DFT results

NbNiP2 in P63/mmc, W(Nb), site fraction 1/8; DFT (LDA); energy of substitution 0.96 eV
ordered Cs0.5Rb0.25K0.25CdSb0.5As0.5 in P1; DFT-HSE06; crystallographic density Dx 5.092 g/cm3; ⟨dNN⟩ 3.099 Å; unit-cell edge length a 9.542 Å; lattice parameter b 9.542 Å; lattice parameter c 10.04 Å; Rb–neighbour distance averaged over the 8 closest atoms 3.680 Å
SrIrSi in P213, (001) surface, 6.4 Å film; DFT-PBEsol; density of states within about 0.2 eV of the Fermi energy 0.474 states/eV per atom
SZO (SrZrO3) in Imma; DFT-PBEsol; εs 43.3 [experiment: SrZrO3 (Pnma): static permittivity = 30 (ceramic, at 11 GHz)]
ordered Ba0.75Ca0.25S in Cmmm; WC (remark: doubtful); electron effective mass 0.44 m_0
Fe2Ge3Mn3 in Fmmm; DFT-PBEsol; ΔEf -0.13 eV atom⁻¹
Br2Se2Zr in P-1, 2D slab, number of layers: 2; r2SCAN+D3(BJ); IP 6.04 eV
Ag2Au in Fddd, Cd(Ag) (next to 8 Ag and 4 Au), site fraction 1/16; r2SCAN+SOC (remark: doubtful: it includes the strain energy of another functional's geometry); energy of substitution -0.32 eV